Within r²SCAN+rVV10, originally adsorbate-free Si(100) with buckled dimer rows in p(2×2) order, with 6.8 S nm⁻² added by adsorption (surface unit cell of 1.18 nm²) (remark: a rebuilt layer, which a real surface needn't reach; from a provisional projection) is found to have an initial-state average ICOHP of the back bonds to Si left unbroken, for surface Si that gains 2 added S neighbors of -5.55 eV and a final-state average ICOHP of the unbroken back bonds to Si of surface Si atoms having 2 added S neighbors of -5.27 eV.